Calculated properties

Crystal; Space group; System; Functional; Remark; Result
monoclinic hafnia; P2_1/c, No. 14; Mo(i) defect, charge +1, spin 1/2, about C1 symmetry, nucleus: O with 3 Hf at 2.12 to 2.21 Å and 1 Mo at 2.15 Å, 2.15 Å from the atom with the most spin; DD-PBE0 on HSE06 geometries; -; "a_iso(¹⁷O) -0.19 MHz; ¹⁷O axial hyperfine parameter b with A∥ = a + 2b -3.34 MHz; eQV_zz/h at the ¹⁷O nucleus -2.44 MHz; net spin within the atom's Voronoi cell 0.024 electrons"
α-quartz silicon dioxide; -; Pt(Si) defect, charge +1, spin 1/2, about C2 symmetry, nucleus: O with 1 Si at 1.68 Å and 1 Pt at 1.83 Å, 1.83 Å from the atom with the most spin, mean of 2 alike; HSE; the ground state is unsure; "a_iso(¹⁷O) 1.95 MHz; ¹⁷O axial hyperfine parameter b with A∥ = a + 2b -22.7 MHz; eQV_zz/h at the ¹⁷O nucleus -7.27 MHz; η_EFG 0.76; net spin within the atom's Voronoi cell 0.061 electrons; integrated p spin density inside the atomic PAW sphere 0.045 electrons"